Compound & Space group & System & experimental value & Method & Remark & Electron effective mass [m0] \\
\hline
TiO2-II & Pbcn & -2% biaxial strain in the (100) plane & unstrained TiO2 (anatase, I41/amd): electron mass 1 m_e (approximate) & LDA & doubtful & 2.11 \\
Na$_2$S & P6$_3$/mmc, no. 194 & - & - & WC & - & 0.23 \\